We ran B3LYP-D4/C-PCM on the first transition state in the aqueous cleavage of the Mo-O bond of MoO2(OH)-OMoO2OH (a cluster model of MoO3) by H3PO4 (2 further explicit waters, etchant at 1 mol/L, a path on which the metal first binds the new group; at this point: Mo-O forms and H transfer) and found that its Mo-O distance (bond to the leaving group) is 1.954 Å, its magnitude of the imaginary frequency is 646 cm-1, its Mo-O distance (forming bond) is 2.523 Å and its angle between the forming bond and the bond to the leaving group is 77 degrees.